{"formula": "interstitial H near the interface of amorphous HfO2 on amorphous SiO2", "case": "3.8 Å into the amorphous HfO2 from interface 1, bonded to 1 O at charge +1, bonded to 3 Hf at charge -1", "xc": "HISS", "remark": "one site in one model; shallow levels aren't counted", "q(EF = E_VBM), a-HfO₂ [e]": 1, "stable charge state with the Fermi level at the conduction band minimum of a-HfO₂ [e]": -1}